Crystal; Space group; Theory; Incompressibility [GPa]
TiNbAlN; P-6m2; PBEsol; 181
HfSnS4; No. 82; PBEsol; 11
HfIn3N4; No. 221; PET-OMAD-S (machine-learned potential); 184
CaLaZnCu; No. 156; PET-OMat-S (machine-learned potential); 43
CaInF6; No. 225; HSE06; 52
Cs2KIrBr6; No. 225; PET-OMAD-S (machine-learned potential); 18
SrCaMgTe3; C2/c; PET-OMat-S (machine-learned potential); 37
HfAuGa; No. 216; PBEsol; 138
W3VC2Si2; No. 156; PBEsol; 249
Ti2Pt2SnSi; P-4m2; PBEsol; 165
MgIn2Se3S; P1; PBEsol; 29
Nb2PtAl3; No. 65; PET-OMat-S (machine-learned potential); 150